DFT results

MS2 run on La2 O6 Sn1 Sr1 (R3), R3 chemical order, 40% hetero-pairs (remark: doubtful: it includes the strain energy of another functional's geometry) finished: total energy minus that of the R3 configuration in which 71% of pairs are unlike = 8.369 meV per atom
HSE12s run on Bi2 Li1 Nb1 O6 (R3), R3 chemical order, 50% hetero-pairs (remark: doubtful: it includes the strain energy of another functional's geometry) finished: total energy minus that of the R3 configuration in which 71% of pairs are unlike = 24.45 meV per atom